Calculated properties

PtAg3 in #221, +2% strain along the [001] axis, no transverse cell relaxation by GGA-PBEsol (remark: without LO-TO splitting) => highest Γ-point phonon frequency 180 cm-1
Rb2PdS2 in #71, uniaxial [100] strain of +1% by r²SCAN (remark: without LO-TO splitting) => highest Γ-point phonon frequency 314 cm-1
B2NP in #115 by PET-OMat-S (machine-learned potential) (remark: without LO-TO splitting) => highest Γ-point phonon frequency 942 cm-1
PtCu2Sn2 in #187 by GGA-PBEsol (remark: without LO-TO splitting) => highest Γ-point phonon frequency 218 cm-1